## C₄H₆O₄Zn [P2₁/c]
r²SCAN+rVV10 results
layer spacing in the crystal: 7.00 Å
shortest contact between layers: 2.29 Å

## NbSe₂ (niobium(IV) selenide) [P6₃/mmc], layer: kind 1 of 2
r²SCAN+rVV10 results
layer spacing in the crystal: 6.30 Å
shortest contact between layers: 3.60 Å